1. Cd4ZnS5 (R3m), Cd on Zn's site: DD-RSH-CAM (remark: further charges may be stable) transition level above valence band (+2/0) 0.20 eV, transition level below conduction band (+2/0) 2.58 eV
2. YWN3 (P21/m), Zr on Y's site: r2SCAN with HSE06 band edges transition level above valence band (+1/0) 2.36 eV, transition level below conduction band (+1/0) 0.02 eV
3. 2H-CuScO2 (P63/mmc), missing O atom (v_O): DD-RSH-CAM (remark: further charges may be stable) transition level above valence band (+2/+1) 0.94 eV, transition level below conduction band (+2/+1) 3.74 eV, transition level above valence band (+1/0) 1.66 eV, transition level below conduction band (+1/0) 3.02 eV
4. CaH2P2O7 (C2/c), O-site F (F_O), Wyckoff position 8f (0.09, 0.24, 0.6): HSE06 transition level above valence band (+1/-1) 4.91 eV, transition level below conduction band (+1/-1) 2.79 eV